* Ta2AlC MAX phase (P63/mmc), Li substituting for Ta, 1 in 16: r2SCAN+rVV10 density of states within about 0.4 eV of the Fermi level 0.282 states/eV per atom
* Co2RhNb2 (#127), Ag_Rh, substitution level 1/6: rev-vdW-DF2 density of states within about 0.4 eV of the Fermi level 0.803 states/eV per atom
* RhCo2 (P4/nmm), (100) surface, 3.9 Å film: optPBE-vdW net moment 1.28 μB per atom
* PdPtSrO6 (#149), (11-20)-oriented surface, film 7.8 angstroms in thickness: DFT-PBEsol calculated band gap 0.00 eV
* Zr8Al4CN3 (P-3m1), Si substituting for Al (site 2 of 2), 1 in 12: DFT (r2SCAN) substitution energy -0.11 eV
* AlWV (#156), (11-20)-oriented surface, film 10.8 angstroms in thickness: DFT-PBEsol density of states within about 0.2 eV of the Fermi level 0.861 states/eV per atom
* ordered Rb0.2Na0.8I (#12), (010)-oriented surface, film 4.6 angstroms in thickness: hybrid DFT (HSE06) mean distance to the nearest neighbour 3.056 Å, distance between the film's outermost nuclei 3.596 Å, shortest distance between two atoms 2.984 Å
* CdHgSSe (Pm), Sb substituting for Cd (site 1 of 2), 1 in 8: DFT-PBEsol (remark: doubtful: it includes the strain energy of another functional's geometry) substitution energy 2.17 eV